Relaxed structures from a DFT study of interstitial O at the 1/2⟨111⟩ edge dislocation in Nb (Im-3m)

They can include metastable forms and reference structures, such as a clean host or a free molecule. Learned potentials proposed many of the starting structures, and made any amorphous part.

The defect in the dipole's cell (Nb414O), relaxed in PBEsol with the first 227 atoms held:
415
Lattice="32.6508 0 0 0.5205 27.8185 -2.6723 0 0 8.0168" pbc="T T T"
Nb 0.674 17.587 -1.374
Nb 3.41 17.716 -1.375
Nb 6.192 17.789 -1.361
Nb 11.954 26.943 -1.353
Nb 9.033 27.004 -1.351
Nb 8.995 17.804 -1.336
Nb 3.279 22.367 -1.34
Nb 6.155 22.422 -1.344
Nb 9.017 22.437 -1.348
Nb 32.827 26.71 -1.335
Nb 3.171 26.859 -1.346
Nb 6.121 26.969 -1.348
Nb 3.302 5.685 -0.053
Nb 6.39 5.885 -0.086
Nb 30.233 0.993 -0.014
Nb 0.581 1.146 -0.026
Nb 3.584 1.307 -0.032
Nb 12.477 1.31 0.004
Nb 6.557 1.438 -0.029
Nb 9.505 1.443 -0.002
Nb 21.5 5.403 -0.008
Nb 24.36 5.384 -0.013
Nb 27.224 5.407 -0.016
Nb 18.624 5.462 0.002
Nb 30.104 5.469 -0.021
Nb 0.351 5.561 -0.037
Nb 15.724 5.557 0.021
Nb 12.765 5.692 0.037
Nb 27.172 10.042 0.006
Nb 29.946 10.129 0.016
Nb 16.091 10.279 -0.03
Nb 32.67 10.267 0.012
Nb 2.693 10.448 0
Nb 13.425 10.468 -0.014
Nb 5.356 10.669 -0.003
Nb 10.761 10.688 -0.009
Nb 8.059 10.792 -0.005
Nb 32.517 15.11 -0.025
Nb 2.559 15.285 -0.034
Nb 5.293 15.411 -0.029
Nb 10.831 15.423 0.014
Nb 8.061 15.461 -0.008
Nb 2.405 20.04 -0.023
Nb 5.227 20.105 -0.019
Nb 8.063 20.132 -0.009
Nb 10.899 20.116 -0.001
Nb 2.25 24.59 0.007
Nb 5.172 24.683 -0.001
Nb 8.065 24.728 -0.011
Nb 10.952 24.707 -0.021
Nb 9.659 5.895 0.06
Nb 4.67 8.166 1.25
Nb 7.227 8.385 1.241
Nb 29.187 3.184 1.31
Nb 32.135 3.3 1.299
Nb 2.482 3.455 1.286
Nb 5.515 3.633 1.29
Nb 8.533 3.694 1.328
Nb 20.587 7.726 1.312
Nb 23.418 7.691 1.316
Nb 26.255 7.699 1.328
Nb 29.085 7.746 1.334
Nb 17.778 7.8 1.318
Nb 31.895 7.833 1.331
Nb 15.009 7.916 1.344
Nb 2.006 7.959 1.305
Nb 31.684 12.628 1.341
Nb 1.711 12.812 1.332
Nb 4.395 12.996 1.317
Nb 12.624 12.958 1.338
Nb 7.131 13.103 1.322
Nb 9.905 13.091 1.343
Nb 1.579 17.634 1.296
Nb 4.333 17.747 1.3
Nb 7.125 17.8 1.319
Nb 9.928 17.796 1.343
Nb 1.353 22.313 1.34
Nb 4.239 22.39 1.33
Nb 7.11 22.431 1.327
Nb 9.97 22.432 1.323
Nb 1.178 26.762 1.334
Nb 4.16 26.903 1.324
Nb 7.095 26.991 1.324
Nb 10.002 26.994 1.32
Nb 14.587 3.4 1.363
Nb 11.556 3.588 1.361
Nb 12.324 8.103 1.392
Nb 9.76 8.363 1.449
Nb 1.583 1.199 2.643
Nb 4.579 1.356 2.639
Nb 7.54 1.46 2.65
Nb 31.067 5.497 2.647
Nb 1.327 5.598 2.631
Nb 4.307 5.744 2.611
Nb 7.445 5.911 2.619
Nb 16.988 10.227 2.637
Nb 0.761 15.171 2.644
Nb 3.465 15.334 2.638
Nb 6.213 15.436 2.649
Nb 3.344 20.066 2.65
Nb 31.23 1.042 2.654
Nb 13.477 1.254 2.675
Nb 10.491 1.409 2.674
Nb 19.585 5.438 2.669
Nb 22.454 5.392 2.662
Nb 25.314 5.388 2.658
Nb 28.182 5.424 2.655
Nb 16.697 5.521 2.687
Nb 13.761 5.641 2.702
Nb 10.708 5.841 2.738
Nb 28.101 10.064 2.683
Nb 30.86 10.171 2.688
Nb 0.913 10.322 2.68
Nb 14.311 10.4 2.653
Nb 3.578 10.52 2.668
Nb 11.655 10.622 2.663
Nb 6.257 10.727 2.669
Nb 8.96 10.781 2.669
Nb 11.748 15.392 2.689
Nb 8.987 15.458 2.673
Nb 6.172 20.118 2.656
Nb 9.008 20.131 2.667
Nb 3.228 24.626 2.676
Nb 6.139 24.705 2.668
Nb 9.026 24.729 2.659
Nb 5.519 8.267 3.889
Nb 27.246 3.13 3.988
Nb 30.165 3.218 3.98
Nb 0.478 3.348 3.967
Nb 15.587 3.345 4.031
Nb 3.492 3.516 3.958
Nb 12.568 3.525 4.036
Nb 6.523 3.672 3.973
Nb 9.539 3.677 4.014
Nb 21.529 7.71 3.985
Nb 24.364 7.689 3.992
Nb 27.2 7.711 4.003
Nb 18.711 7.77 3.987
Nb 30.025 7.771 4.008
Nb 0.172 7.871 3.996
Nb 15.926 7.873 4.006
Nb 2.905 8.016 3.965
Nb 13.208 8.029 4.043
Nb 8.07 8.384 3.988
Nb 32.579 12.689 4.011
Nb 2.602 12.876 4
Nb 13.518 12.897 4.004
Nb 5.299 13.046 3.986
Nb 8.057 13.111 4.001
Nb 10.819 13.059 4.019
Nb 2.492 17.678 3.969
Nb 5.261 17.772 3.977
Nb 8.06 17.805 4
Nb 10.86 17.782 4.021
Nb 2.317 22.342 4.008
Nb 5.198 22.408 4.001
Nb 8.063 22.436 3.999
Nb 10.923 22.423 3.994
Nb 2.176 26.812 4.002
Nb 5.144 26.94 3.997
Nb 8.065 27.003 3.995
Nb 10.976 26.972 3.992
Nb 10.613 8.295 4.126
Nb 32.231 1.093 5.322
Nb 2.585 1.254 5.315
Nb 5.571 1.402 5.312
Nb 11.483 1.362 5.349
Nb 8.523 1.462 5.334
Nb 20.543 5.418 5.339
Nb 23.407 5.386 5.333
Nb 26.268 5.395 5.329
Nb 29.142 5.445 5.326
Nb 32.032 5.528 5.313
Nb 2.31 5.639 5.299
Nb 5.342 5.82 5.266
Nb 26.24 10.027 5.343
Nb 17.893 10.18 5.306
Nb 15.199 10.337 5.321
Nb 1.804 10.383 5.349
Nb 12.541 10.544 5.335
Nb 4.464 10.599 5.34
Nb 9.86 10.743 5.339
Nb 7.158 10.771 5.339
Nb 1.658 15.23 5.313
Nb 4.376 15.377 5.312
Nb 7.136 15.454 5.328
Nb 1.47 20.009 5.324
Nb 4.285 20.088 5.324
Nb 7.117 20.128 5.332
Nb 9.954 20.126 5.343
Nb 4.203 24.656 5.346
Nb 7.102 24.72 5.337
Nb 9.988 24.722 5.328
Nb 17.661 5.49 5.352
Nb 14.746 5.596 5.37
Nb 11.752 5.76 5.393
Nb 8.58 5.912 5.356
Nb 29.026 10.093 5.359
Nb 31.768 10.217 5.36
Nb 9.91 15.445 5.353
Nb 1.266 24.55 5.356
Nb 31.147 3.257 6.648
Nb 1.477 3.4 6.634
Nb 4.504 3.579 6.631
Nb 3.794 8.084 6.621
Nb 6.368 8.347 6.551
Nb 28.215 3.155 6.657
Nb 16.581 3.294 6.699
Nb 13.58 3.459 6.709
Nb 10.547 3.64 6.699
Nb 7.53 3.692 6.659
Nb 19.647 7.746 6.658
Nb 22.473 7.699 6.658
Nb 25.31 7.691 6.669
Nb 28.143 7.726 6.677
Nb 16.848 7.834 6.669
Nb 30.961 7.8 6.679
Nb 1.093 7.912 6.66
Nb 14.101 7.968 6.701
Nb 8.903 8.386 6.742
Nb 30.786 12.571 6.689
Nb 0.82 12.751 6.68
Nb 3.497 12.938 6.667
Nb 11.725 13.014 6.689
Nb 6.211 13.083 6.66
Nb 8.982 13.107 6.681
Nb 11.458 8.194 6.768
Nb 25.301 17.015 -1.373
Nb 22.588 17.073 -1.382
Nb 27.997 17.195 -1.358
Nb 19.897 17.283 -1.379
Nb 30.646 17.417 -1.365
Nb 17.238 17.5 -1.35
Nb 20.64 22.082 -1.419
Nb 14.748 22.349 -1.363
Nb 17.638 22.251 -1.378
Nb 11.877 22.411 -1.353
Nb 17.923 26.653 -1.356
Nb 14.92 26.814 -1.352
Nb 14.54 17.657 -1.327
Nb 11.786 17.761 -1.321
Nb 23.968 21.938 -1.269
Nb 27.096 21.997 -1.266
Nb 30.106 22.173 -1.306
Nb 33.037 22.284 -1.327
Nb 23.888 26.368 -1.328
Nb 26.84 26.413 -1.315
Nb 20.924 26.492 -1.343
Nb 29.824 26.554 -1.321
Nb 21.903 19.608 -0.182
Nb 21.626 14.782 -0.059
Nb 19.241 19.813 -0.086
Nb 24.353 0.82 0.002
Nb 21.439 0.864 0.005
Nb 27.269 0.868 -0.007
Nb 18.48 0.986 0.002
Nb 15.481 1.143 0.003
Nb 21.572 10.047 -0.043
Nb 24.37 10.015 -0.021
Nb 18.804 10.135 -0.044
Nb 24.382 14.702 -0.031
Nb 27.147 14.751 -0.004
Nb 18.926 14.95 -0.046
Nb 29.848 14.923 -0.015
Nb 16.251 15.136 -0.012
Nb 13.563 15.305 0.01
Nb 24.454 19.356 -0.008
Nb 29.55 19.784 0.026
Nb 32.269 19.939 -0.009
Nb 16.501 19.967 -0.022
Nb 13.715 20.062 -0.003
Nb 25.882 24.145 0.038
Nb 22.859 24.179 0.013
Nb 28.92 24.294 0.04
Nb 19.817 24.354 -0.017
Nb 16.809 24.507 -0.035
Nb 31.934 24.46 0.024
Nb 13.857 24.63 -0.028
Nb 26.96 19.539 0.107
Nb 20.502 3.149 1.342
Nb 23.397 3.097 1.333
Nb 26.282 3.112 1.32
Nb 20.691 12.442 1.281
Nb 23.446 12.365 1.299
Nb 26.224 12.372 1.331
Nb 28.978 12.469 1.346
Nb 17.976 12.587 1.291
Nb 15.298 12.77 1.314
Nb 23.486 17.05 1.295
Nb 26.203 17.059 1.308
Nb 20.802 17.24 1.28
Nb 28.883 17.273 1.316
Nb 18.136 17.445 1.301
Nb 31.534 17.479 1.304
Nb 15.448 17.612 1.334
Nb 21.638 22.044 1.289
Nb 18.644 22.207 1.269
Nb 15.715 22.319 1.303
Nb 12.832 22.393 1.317
Nb 21.918 26.449 1.337
Nb 18.925 26.595 1.319
Nb 30.823 26.605 1.348
Nb 15.919 26.761 1.32
Nb 12.935 26.908 1.32
Nb 17.57 3.25 1.35
Nb 12.709 17.733 1.35
Nb 24.88 21.89 1.401
Nb 28.104 22.063 1.392
Nb 31.096 22.212 1.36
Nb 24.873 26.361 1.356
Nb 27.829 26.45 1.358
Nb 22.723 19.501 2.53
Nb 20.126 19.736 2.537
Nb 22.501 10.027 2.634
Nb 19.721 10.098 2.625
Nb 22.525 14.739 2.619
Nb 19.814 14.871 2.617
Nb 17.145 15.068 2.65
Nb 17.42 19.919 2.62
Nb 20.838 24.258 2.648
Nb 17.814 24.451 2.637
Nb 14.835 24.595 2.641
Nb 11.913 24.688 2.649
Nb 22.416 0.842 2.676
Nb 25.323 0.826 2.669
Nb 19.472 0.941 2.674
Nb 28.253 0.907 2.664
Nb 16.481 1.09 2.677
Nb 25.305 10.017 2.66
Nb 25.309 14.7 2.653
Nb 28.057 14.802 2.666
Nb 30.741 14.984 2.653
Nb 14.463 15.251 2.675
Nb 25.252 19.389 2.731
Nb 27.796 19.623 2.747
Nb 30.444 19.844 2.685
Nb 0.541 19.975 2.657
Nb 14.645 20.034 2.659
Nb 11.837 20.103 2.672
Nb 23.852 24.134 2.679
Nb 26.888 24.171 2.714
Nb 29.929 24.35 2.707
Nb 32.929 24.507 2.691
Nb 21.681 17.112 3.941
Nb 19.595 22.135 3.938
Nb 21.47 3.124 4.012
Nb 24.359 3.095 4
Nb 18.552 3.211 4.02
Nb 21.6 12.4 3.959
Nb 24.372 12.353 3.982
Nb 27.149 12.395 4.009
Nb 18.871 12.524 3.958
Nb 29.887 12.516 4.019
Nb 16.188 12.704 3.98
Nb 24.4 16.982 3.96
Nb 27.106 17.118 3.981
Nb 29.763 17.349 3.985
Nb 19.001 17.354 3.956
Nb 32.428 17.536 3.973
Nb 16.339 17.551 3.995
Nb 13.63 17.698 4.021
Nb 22.639 21.934 4.009
Nb 29.116 22.12 4.041
Nb 32.071 22.248 4.025
Nb 16.678 22.285 3.967
Nb 13.793 22.373 3.984
Nb 22.903 26.396 4.006
Nb 25.851 26.373 4.033
Nb 19.924 26.535 3.996
Nb 28.824 26.499 4.027
Nb 16.917 26.71 3.991
Nb 31.827 26.659 4.016
Nb 13.924 26.864 3.992
Nb 26.016 21.916 4.067
Nb 20.875 19.515 5.137
Nb 23.565 19.344 5.233
Nb 23.389 0.824 5.348
Nb 26.295 0.843 5.339
Nb 20.46 0.899 5.348
Nb 29.239 0.947 5.335
Nb 17.484 1.033 5.35
Nb 14.477 1.201 5.348
Nb 23.436 10.017 5.313
Nb 20.645 10.066 5.299
Nb 23.457 14.696 5.302
Nb 26.237 14.714 5.336
Nb 20.713 14.816 5.292
Nb 28.956 14.86 5.334
Nb 18.028 14.993 5.317
Nb 31.629 15.048 5.322
Nb 15.358 15.19 5.343
Nb 18.285 19.862 5.28
Nb 31.347 19.896 5.346
Nb 15.572 19.996 5.325
Nb 12.777 20.085 5.343
Nb 21.838 24.239 5.327
Nb 18.818 24.381 5.319
Nb 15.823 24.555 5.309
Nb 12.884 24.662 5.318
Nb 12.657 15.352 5.359
Nb 26.098 19.447 5.443
Nb 28.654 19.713 5.385
Nb 24.872 24.112 5.361
Nb 27.899 24.228 5.38
Nb 30.929 24.407 5.373
O 22.297 20.885 5.973
Nb 22.526 12.377 6.634
Nb 19.78 12.482 6.627
Nb 17.078 12.644 6.646
Nb 22.435 3.106 6.68
Nb 25.319 3.098 6.667
Nb 19.528 3.176 6.689
Nb 25.301 12.356 6.666
Nb 28.065 12.428 6.688
Nb 14.407 12.831 6.666

The defect in the dipole's cell (Nb414O), relaxed in PBEsol with the first 232 atoms held:
415
Lattice="32.6508 0 0 0.5205 27.8185 -2.6723 0 0 8.0168" pbc="T T T"
Nb 6.192 17.789 -1.361
Nb 14.759 22.342 -1.365
Nb 11.879 22.409 -1.353
Nb 14.924 26.809 -1.356
Nb 11.954 26.943 -1.353
Nb 9.033 27.004 -1.351
Nb 17.246 17.505 -1.334
Nb 14.547 17.658 -1.321
Nb 8.995 17.804 -1.336
Nb 11.789 17.762 -1.32
Nb 9.017 22.437 -1.348
Nb 6.121 26.969 -1.348
Nb 3.302 5.685 -0.053
Nb 6.39 5.885 -0.086
Nb 18.482 0.978 -0.004
Nb 15.481 1.141 0.003
Nb 12.477 1.31 0.004
Nb 6.557 1.438 -0.029
Nb 9.505 1.443 -0.002
Nb 21.5 5.403 -0.008
Nb 24.36 5.384 -0.013
Nb 18.624 5.462 0.002
Nb 30.104 5.469 -0.021
Nb 0.351 5.561 -0.037
Nb 15.724 5.557 0.021
Nb 12.765 5.692 0.037
Nb 21.573 10.046 -0.038
Nb 24.371 10.016 -0.019
Nb 27.172 10.042 0.006
Nb 18.805 10.137 -0.041
Nb 29.946 10.129 0.016
Nb 16.091 10.279 -0.03
Nb 32.67 10.267 0.012
Nb 2.693 10.448 0
Nb 13.425 10.468 -0.014
Nb 5.356 10.669 -0.003
Nb 10.761 10.688 -0.009
Nb 8.059 10.792 -0.005
Nb 18.927 14.946 -0.017
Nb 16.256 15.135 0.001
Nb 13.566 15.306 0.016
Nb 5.293 15.411 -0.029
Nb 10.831 15.423 0.014
Nb 8.061 15.461 -0.008
Nb 16.51 19.962 -0.017
Nb 8.063 20.132 -0.009
Nb 10.899 20.116 -0.001
Nb 13.72 20.061 -0.001
Nb 16.822 24.494 -0.044
Nb 13.863 24.626 -0.031
Nb 8.065 24.728 -0.011
Nb 10.952 24.707 -0.021
Nb 9.659 5.895 0.06
Nb 4.67 8.166 1.25
Nb 7.227 8.385 1.241
Nb 20.5 3.145 1.339
Nb 17.57 3.249 1.349
Nb 2.482 3.455 1.286
Nb 5.515 3.633 1.29
Nb 8.533 3.694 1.328
Nb 20.587 7.726 1.312
Nb 23.418 7.691 1.316
Nb 26.255 7.699 1.328
Nb 29.085 7.746 1.334
Nb 17.778 7.8 1.318
Nb 31.895 7.833 1.331
Nb 15.009 7.916 1.344
Nb 2.006 7.959 1.305
Nb 20.691 12.442 1.295
Nb 17.977 12.588 1.302
Nb 15.299 12.77 1.318
Nb 4.395 12.996 1.317
Nb 12.624 12.958 1.338
Nb 7.131 13.103 1.322
Nb 9.905 13.091 1.343
Nb 15.454 17.611 1.349
Nb 7.125 17.8 1.319
Nb 9.928 17.796 1.343
Nb 15.723 22.312 1.301
Nb 7.11 22.431 1.327
Nb 9.97 22.432 1.323
Nb 12.837 22.391 1.317
Nb 15.924 26.755 1.314
Nb 12.938 26.906 1.319
Nb 7.095 26.991 1.324
Nb 10.002 26.994 1.32
Nb 14.587 3.4 1.363
Nb 11.556 3.588 1.361
Nb 12.324 8.103 1.392
Nb 9.76 8.363 1.449
Nb 12.713 17.734 1.354
Nb 4.579 1.356 2.639
Nb 7.54 1.46 2.65
Nb 31.067 5.497 2.647
Nb 1.327 5.598 2.631
Nb 4.307 5.744 2.611
Nb 7.445 5.911 2.619
Nb 22.504 10.029 2.639
Nb 19.723 10.1 2.63
Nb 16.988 10.227 2.637
Nb 6.213 15.436 2.649
Nb 14.843 24.587 2.638
Nb 11.918 24.685 2.648
Nb 16.484 1.085 2.673
Nb 13.477 1.254 2.675
Nb 10.491 1.409 2.674
Nb 19.585 5.438 2.669
Nb 22.454 5.392 2.662
Nb 25.314 5.388 2.658
Nb 16.697 5.521 2.687
Nb 13.761 5.641 2.702
Nb 10.708 5.841 2.738
Nb 25.306 10.019 2.662
Nb 28.101 10.064 2.683
Nb 30.86 10.171 2.688
Nb 0.913 10.322 2.68
Nb 14.311 10.4 2.653
Nb 3.578 10.52 2.668
Nb 11.655 10.622 2.663
Nb 6.257 10.727 2.669
Nb 8.96 10.781 2.669
Nb 17.146 15.073 2.667
Nb 14.467 15.253 2.684
Nb 11.748 15.392 2.689
Nb 8.987 15.458 2.673
Nb 14.654 20.033 2.669
Nb 9.008 20.131 2.667
Nb 11.842 20.102 2.672
Nb 9.026 24.729 2.659
Nb 5.519 8.267 3.889
Nb 18.552 3.208 4.018
Nb 15.587 3.345 4.031
Nb 3.492 3.516 3.958
Nb 12.568 3.525 4.036
Nb 6.523 3.672 3.973
Nb 9.539 3.677 4.014
Nb 21.529 7.71 3.985
Nb 24.364 7.689 3.992
Nb 27.2 7.711 4.003
Nb 18.711 7.77 3.987
Nb 30.025 7.771 4.008
Nb 0.172 7.871 3.996
Nb 15.926 7.873 4.006
Nb 2.905 8.016 3.965
Nb 13.208 8.029 4.043
Nb 8.07 8.384 3.988
Nb 21.606 12.408 3.969
Nb 18.876 12.534 3.97
Nb 16.19 12.708 3.986
Nb 2.602 12.876 4
Nb 13.518 12.897 4.004
Nb 5.299 13.046 3.986
Nb 8.057 13.111 4.001
Nb 10.819 13.059 4.019
Nb 16.354 17.561 4.016
Nb 13.632 17.699 4.026
Nb 8.06 17.805 4
Nb 10.86 17.782 4.021
Nb 16.693 22.278 3.967
Nb 8.063 22.436 3.999
Nb 10.923 22.423 3.994
Nb 13.797 22.369 3.985
Nb 16.925 26.699 3.984
Nb 13.928 26.86 3.991
Nb 8.065 27.003 3.995
Nb 10.976 26.972 3.992
Nb 10.613 8.295 4.126
Nb 17.484 1.03 5.343
Nb 14.479 1.197 5.348
Nb 5.571 1.402 5.312
Nb 11.483 1.362 5.349
Nb 8.523 1.462 5.334
Nb 20.543 5.418 5.339
Nb 23.407 5.386 5.333
Nb 29.142 5.445 5.326
Nb 32.032 5.528 5.313
Nb 2.31 5.639 5.299
Nb 5.342 5.82 5.266
Nb 23.437 10.02 5.318
Nb 26.24 10.027 5.343
Nb 20.645 10.069 5.304
Nb 17.893 10.18 5.306
Nb 15.199 10.337 5.321
Nb 1.804 10.383 5.349
Nb 12.541 10.544 5.335
Nb 4.464 10.599 5.34
Nb 9.86 10.743 5.339
Nb 7.158 10.771 5.339
Nb 18.036 15.011 5.334
Nb 7.136 15.454 5.328
Nb 15.585 20 5.336
Nb 7.117 20.128 5.332
Nb 9.954 20.126 5.343
Nb 12.782 20.083 5.344
Nb 15.83 24.543 5.306
Nb 7.102 24.72 5.337
Nb 9.988 24.722 5.328
Nb 12.888 24.658 5.317
Nb 17.661 5.49 5.352
Nb 14.746 5.596 5.37
Nb 11.752 5.76 5.393
Nb 8.58 5.912 5.356
Nb 29.026 10.093 5.359
Nb 31.768 10.217 5.36
Nb 15.363 15.196 5.351
Nb 9.91 15.445 5.353
Nb 12.66 15.353 5.362
Nb 4.504 3.579 6.631
Nb 3.794 8.084 6.621
Nb 6.368 8.347 6.551
Nb 19.78 12.485 6.64
Nb 19.529 3.174 6.687
Nb 16.581 3.294 6.699
Nb 13.58 3.459 6.709
Nb 10.547 3.64 6.699
Nb 7.53 3.692 6.659
Nb 19.647 7.746 6.658
Nb 22.473 7.699 6.658
Nb 25.31 7.691 6.669
Nb 28.143 7.726 6.677
Nb 16.848 7.834 6.669
Nb 30.961 7.8 6.679
Nb 1.093 7.912 6.66
Nb 14.101 7.968 6.701
Nb 8.903 8.386 6.742
Nb 17.082 12.647 6.652
Nb 14.409 12.833 6.669
Nb 3.497 12.938 6.667
Nb 11.725 13.014 6.689
Nb 6.211 13.083 6.66
Nb 8.982 13.107 6.681
Nb 11.458 8.194 6.768
Nb 30.623 17.426 -1.374
Nb 0.665 17.597 -1.382
Nb 3.412 17.718 -1.382
Nb 23.714 21.923 -1.361
Nb 20.648 22.091 -1.392
Nb 17.671 22.242 -1.38
Nb 30.034 22.164 -1.37
Nb 33.04 22.281 -1.364
Nb 3.284 22.371 -1.36
Nb 6.157 22.423 -1.35
Nb 20.928 26.483 -1.36
Nb 29.804 26.55 -1.362
Nb 17.927 26.645 -1.361
Nb 3.172 26.859 -1.356
Nb 25.272 17.023 -1.324
Nb 22.572 17.095 -1.334
Nb 27.983 17.15 -1.344
Nb 19.905 17.305 -1.339
Nb 23.896 26.372 -1.345
Nb 26.842 26.428 -1.325
Nb 32.82 26.707 -1.346
Nb 26.762 21.881 -1.007
Nb 21.845 19.562 -0.106
Nb 24.356 0.82 -0.009
Nb 21.44 0.858 -0.003
Nb 27.272 0.885 -0.016
Nb 30.235 1.002 -0.02
Nb 0.585 1.147 -0.034
Nb 3.586 1.307 -0.034
Nb 27.223 5.409 -0.017
Nb 24.372 14.704 -0.012
Nb 27.137 14.74 0.008
Nb 21.619 14.777 -0.026
Nb 29.848 14.915 -0.008
Nb 32.523 15.112 -0.025
Nb 2.558 15.288 -0.036
Nb 24.408 19.476 -0.004
Nb 19.237 19.817 -0.042
Nb 29.549 19.754 0.024
Nb 32.265 19.943 -0.05
Nb 2.415 20.04 -0.046
Nb 5.232 20.106 -0.027
Nb 22.856 24.17 -0.013
Nb 25.854 24.179 0.045
Nb 19.837 24.328 -0.047
Nb 28.902 24.3 0.016
Nb 31.928 24.445 -0.037
Nb 2.256 24.593 -0.018
Nb 5.175 24.685 -0.01
Nb 26.952 19.416 0.17
Nb 23.391 3.097 1.329
Nb 26.278 3.119 1.319
Nb 29.188 3.188 1.308
Nb 32.137 3.3 1.297
Nb 23.446 12.365 1.31
Nb 26.222 12.372 1.337
Nb 31.687 12.627 1.343
Nb 1.712 12.812 1.332
Nb 23.477 17.057 1.334
Nb 20.788 17.226 1.332
Nb 28.869 17.237 1.328
Nb 18.133 17.444 1.336
Nb 31.535 17.483 1.295
Nb 1.583 17.635 1.288
Nb 4.334 17.747 1.294
Nb 21.656 22.011 1.276
Nb 18.649 22.2 1.293
Nb 31.129 22.206 1.29
Nb 1.383 22.315 1.3
Nb 4.246 22.392 1.315
Nb 21.917 26.433 1.317
Nb 27.835 26.463 1.337
Nb 18.928 26.59 1.314
Nb 30.832 26.612 1.309
Nb 1.185 26.768 1.318
Nb 4.162 26.906 1.318
Nb 28.979 12.461 1.352
Nb 26.168 17.044 1.357
Nb 24.833 21.927 1.431
Nb 28.071 22.012 1.367
Nb 24.875 26.368 1.352
Nb 31.233 1.05 2.644
Nb 1.584 1.199 2.636
Nb 22.527 14.739 2.647
Nb 0.762 15.17 2.644
Nb 3.464 15.335 2.637
Nb 22.69 19.468 2.553
Nb 20.117 19.744 2.618
Nb 30.466 19.801 2.642
Nb 17.426 19.921 2.649
Nb 0.553 19.971 2.629
Nb 3.35 20.064 2.636
Nb 20.842 24.258 2.636
Nb 17.818 24.443 2.626
Nb 29.954 24.396 2.625
Nb 32.935 24.515 2.647
Nb 22.415 0.837 2.669
Nb 25.326 0.833 2.661
Nb 19.474 0.932 2.668
Nb 28.255 0.917 2.655
Nb 28.183 5.427 2.655
Nb 25.292 14.705 2.667
Nb 28.049 14.791 2.681
Nb 19.818 14.883 2.651
Nb 30.742 14.978 2.657
Nb 6.173 20.118 2.653
Nb 23.88 24.137 2.687
Nb 26.912 24.181 2.697
Nb 3.229 24.632 2.659
Nb 6.138 24.707 2.664
Nb 25.216 19.466 2.767
Nb 27.799 19.566 2.771
Nb 29.28 22.11 3.759
Nb 22.745 21.927 3.921
Nb 21.467 3.121 4.009
Nb 24.353 3.093 3.997
Nb 27.245 3.14 3.986
Nb 30.167 3.22 3.977
Nb 0.481 3.349 3.965
Nb 24.371 12.358 3.992
Nb 27.145 12.395 4.017
Nb 29.888 12.513 4.022
Nb 32.581 12.688 4.011
Nb 24.373 17.024 4.011
Nb 21.677 17.148 4.009
Nb 27.089 17.111 4.015
Nb 29.761 17.341 3.992
Nb 19.022 17.378 4.006
Nb 32.431 17.531 3.974
Nb 2.495 17.677 3.963
Nb 5.262 17.771 3.973
Nb 19.64 22.15 3.959
Nb 32.117 22.247 3.966
Nb 2.321 22.345 3.981
Nb 5.197 22.41 3.993
Nb 22.922 26.38 3.995
Nb 25.888 26.37 4.04
Nb 19.932 26.529 3.987
Nb 28.836 26.524 4.003
Nb 31.829 26.669 3.999
Nb 2.176 26.816 3.989
Nb 5.142 26.942 3.992
Nb 26.115 21.899 4.118
Nb 23.386 0.82 5.341
Nb 20.46 0.888 5.343
Nb 26.297 0.855 5.335
Nb 29.24 0.96 5.327
Nb 32.232 1.097 5.314
Nb 2.585 1.256 5.312
Nb 26.266 5.398 5.328
Nb 23.445 14.713 5.327
Nb 26.219 14.718 5.346
Nb 20.714 14.825 5.32
Nb 28.951 14.85 5.345
Nb 31.628 15.052 5.326
Nb 1.656 15.233 5.313
Nb 4.376 15.378 5.311
Nb 23.541 19.43 5.269
Nb 20.993 19.661 5.265
Nb 18.337 19.875 5.312
Nb 31.335 19.894 5.313
Nb 1.475 20.01 5.303
Nb 4.289 20.088 5.314
Nb 21.864 24.199 5.306
Nb 18.822 24.386 5.297
Nb 30.936 24.414 5.327
Nb 1.265 24.554 5.333
Nb 4.204 24.66 5.333
Nb 28.609 19.769 5.385
Nb 24.893 24.121 5.365
Nb 27.916 24.186 5.368
Nb 26.058 19.368 5.481
O 28.118 21.997 5.462
Nb 31.151 3.261 6.645
Nb 1.479 3.402 6.632
Nb 22.524 12.381 6.647
Nb 22.432 3.101 6.676
Nb 25.316 3.1 6.665
Nb 28.216 3.164 6.653
Nb 25.297 12.358 6.673
Nb 28.063 12.424 6.693
Nb 30.789 12.57 6.692
Nb 0.822 12.752 6.68
